Calculated properties

formula	system	method	remark	energy of the highest occupied electronic state in the slab's upper half, with the vacuum level at zero [eV]	conduction band edge of the slab's upper half on the absolute (vacuum) scale [eV]
restructured bare (001) surface of monoclinic HfO2 following uptake of 11.4 HBr per nm²	1.05 nm² cell	HSE06//r²SCAN+rVV10	a rebuilt layer, which a real surface needn't reach	-7.77	-3.39
a rearranged form of amorphous Si3N4 with NH2 and NH, after adsorbing 0.9 HCl per nm²	1.16 nm² cell	HSE06//r²SCAN+rVV10	a rebuilt layer, which a real surface needn't reach; one patch of a glass that a learned potential made	-5.59	-0.87
initially bare InP(110), after adsorbing 10.9 Cl per nm²	1.47 nm² cell	r²SCAN+rVV10	a rebuilt layer, which a real surface needn't reach; this method missed its lab check on level shifts	-6.35	-4.59
formerly bare MgO(100) after exchanging 11.4 O per nm² for F at 2 F per O	1.41 nm² cell	r²SCAN+rVV10	a rebuilt layer, which a real surface needn't reach; the slab may be too thin	-6.87	-1.33
AlN(10-10), with one NH2 on each top Al and one H on each top N, after adsorbing 6.5 HCl per nm²	0.93 nm² cell	r²SCAN+rVV10	-	-5.84	-1.23
(101)-oriented anatase-phase TiO2 with HBr adsorbed on its previously bare surface at an areal density of 5.2 nm⁻²	1.16 nm² cell	r²SCAN+rVV10	-	-7.31	-5.77
hydroxylated β-Ga2O3(010), with 5.8 terminal OH and 5.8 bridging OH per nm², after adsorbing 5.8 HCl per nm²	1.37 nm² cell	HSE06//r²SCAN+rVV10	a rebuilt layer, which a real surface needn't reach	-7.85	-3.28
GaN(0001) with 75% of the surface Ga atoms terminated by OH and 25% by H2O, after replacement of 5.7 OH/nm² with Cl	1.05 nm² cell	r²SCAN+rVV10	a rebuilt layer, which a real surface needn't reach; the polar slab has an unscreened field; the starting surface has a lower form	-7.09	-3.87
originally bare rutile-type SnO2(110) slab with 1.6 O nm⁻² removed and 2 Cl added in place of each	1.29 nm² cell	HSE06//r²SCAN+rVV10	sensitive to the slab's thickness	-8.56	-5.80
rearranged model of F-containing a-Al2O3 with HF adsorbed at an areal density of 1.8 nm⁻²	1.11 nm² cell	r²SCAN+rVV10	a rebuilt layer, which a real surface needn't reach; one patch of a glass that a learned potential made	-8.51	-2.99
α-quartz SiO2(0001) slab with 2.8 HBr adsorbed per nm² of its initially bare, Si–O–Si-bridged face	1.44 nm² cell	r²SCAN+rVV10	a rebuilt layer, which a real surface needn't reach	-7.91	-2.14
hydroxylated bixbyite In2O3(111) surface bearing 3.4 bridging OH/nm², after 1.1 OH/nm² were substituted by F	1.78 nm² cell	HSE06//r²SCAN+rVV10	-	-6.94	-4.21
initially clean amorphous InGaZnO4 after adsorption of 1.7 HBr/nm²	1.16 nm² cell	HSE06//r²SCAN+rVV10	a rebuilt layer, which a real surface needn't reach; one patch of a glass that a learned potential made	-7.99	-5.12
Cl-exchanged Si(110):H (one H per top Si atom) with 4.8 H per nm² converted to Cl	1.25 nm² cell	HSE06//r²SCAN+rVV10	r2SCAN+rVV10 missed its lab check on level shifts	-5.91	-4.28
Si0.5Ge0.5(100)-(2×1), with one H on each dimer atom, after replacing 6.5 H per nm² by Br	1.23 nm² cell	HSE06//r²SCAN+rVV10	one random arrangement of the alloy; r2SCAN+rVV10 missed its lab check on level shifts	-6.25	-4.59